Crystal	Symmetry	Case	Theory	Remark	Result	experiment
W2CoNi	Pmmm	-	PBEsol	-	density of states within about 0.2 eV of the Fermi energy 0.677 states/eV per atom; average Fermi velocity 3.784 10⁵ m/s	-
ordered In0.75Ga0.25Te	-	isolated sheet	PBE	-	EA 4.13 eV	-
ZnO	P63/mmc	-	HSE06@PBE	-	calculated direct band gap 2.374 eV	ZnO (P63mc): band gap 3.4 eV (298 K)
WS3	P-421m	-	r2SCAN	doubtful: it includes the strain energy of another functional's geometry	energy per atom referenced to the P6/mmm structure -216.9 meV per atom	-